Calculated properties

* amorphous multicomponent oxide with In, Ga and Zn cations in a mole ratio of 1:3:6, O atom (bonded to 4 Zn; 3.30 Å from the defect) at an O vacancy (charge 0; the missing O was bonded to 2 Ga and 1 Zn; nearest metals Ga at 1.0 Å, Ga at 2.0 Å, Zn at 2.4 Å, Zn at 3.1 Å and Zn at 3.6 Å): LAK on r2SCAN geometries (remark: such values missed their lab check; a learned potential made the glass) NQCC C_Q for ¹⁷O -0.89 MHz
* α-cristobalite SiO2(101) with 4.9 single silanols per nm², reaction O-Mn(C5H5)* + N2H4 → O-Mn(NHNH2)* + CpH (co-reactant's ligand exchange; following O-H* + MnCp2 → O-Mn(C5H5)* + CpH; the grafted Mn is bonded to one O and one OH of the surface), 1.63 nm² cell: r2SCAN+rVV10 (remark: this method missed its lab check on barriers; other bonds change too; the reference surface isn't in its lowest form) barrier for the back reaction of the adsorbed products 0.55 eV, maximum uphill energy along the full pathway through desorption, from any state to any later one 1.46 eV